First-principles data

MgV2O4 (R3m, #160), Al at the Mg position (4-fold site), 1 in 4
functional: mBEEF
DOS within ~0.4 eV of E_F: 0.502 states/eV per atom
spin polarisation near the Fermi level: 60.81 %
net spin magnetisation per cell: 15.35 μ_B
largest local magnetic moment (spin contribution): 2.155 μ_B

RuCoCu2 (P4/mmm), Mn substituting for Co, 1 in 9
functional: HSE06 hybrid DFT
DOS within ~0.4 eV of E_F: 0.471 states/eV per atom
spin polarisation near the Fermi level: 3.64 %
net spin magnetisation per cell: 22.57 μ_B
largest local magnetic moment (spin contribution): 4.015 μ_B

Ti3Ni4 (R-3, #148)
functional: AM05
DOS within ~0.4 eV of E_F: 0.918 states/eV per atom

TaRu3 (P63/mmc), neutral Ta vacancy, 24-atom cell
functional: r2SCAN+SOC
DOS within ~0.4 eV of E_F: 1.087 states/eV per atom